First-principles data

Formula & Space group & Case & Theory & Remark & Result \\
\hline
Fe$_{2}$In$_{5}$Zr & I4/mmm, #139 & - & rMS-RPBEl & - & magnetic moment 0.59 μB per atom \\
Bi$_{2}$CaLi$_{2}$Na$_{2}$ & R-3m, #166 & - & r²SCAN & - & computed VBM–CBM gap 0.95 eV \\
LaTeO & Cmce & - & r²SCAN & - & formation energy -2.64 eV/atom \\
As$_{2}$Ni$_{4}$P$_{2}$PdRh$_{3}$ & Pmm2, #25 & - & r²SCAN & - & D(E) averaged from about 0.4 eV below to about 0.4 eV above E$_{F}$ 0.368 states/eV per atom; configurational energy (I4mm ordering taken as zero) 1.587 meV per atom \\
In3Al2B3P8 & P222 & -1% biaxial strain in the (010) plane & MS-B86bl & - & directionally averaged hole effective mass (harmonic mean) 0.268 m₀; energy relative to the unstrained structure 1.979 meV per atom; direction-averaged in-plane stress σ$_{ip}$ (positive for tension) -1.704 GPa \\
SrTaO2 & C2/m & - & vdW-DF-C09 & - & D(E) averaged from about 0.2 eV below to about 0.2 eV above E$_{F}$ 0.488 states/eV per atom; avg. Fermi velocity v$_{F}$ 4.756 10⁵ m/s \\
Bi$_{2}$Sb$_{2}$Se$_{3}$Te$_{3}$ & R3m, #160 & - & r²SCAN+rVV10 & - & formation energy -0.27 eV/atom \\
Mo$_{2}$O$_{8}$PbTl$_{2}$ & R-3m, #166 & - & r²SCAN & - & lattice constant a 6.053 angstrom; c 21.57 angstrom; density 6.813 g/cm3; ⟨d$_{NN}$⟩ 1.967 angstrom \\
P & R-3m, #166 & initial structure: R-3m & PBEsol+D3(BJ) & - & D(E) averaged from about 0.2 eV below to about 0.2 eV above E$_{F}$ 0.146 states/eV per atom \\
AuLaO$_{3}$ & Ama2, #40 & keeping the LaCuO$_{3}$ lattice & optB88-vdW & - & computed direct band gap 1.792 eV \\
pyrite-type N$_{2}$Si & - & uniaxially strained by +2.4% along [001] & GFN1-xTB (tight binding) & - & energy relative to the unstrained structure 8.484 meV per atom; stress along the uniaxial loading direction (positive for tension) 14.26 GPa \\
GaOSe & P1, #1 & - & MACE-MPA-0 (machine-learned potential) & doubtful; without LO-TO splitting & top zone-centre optical mode 520 cm^-1 \\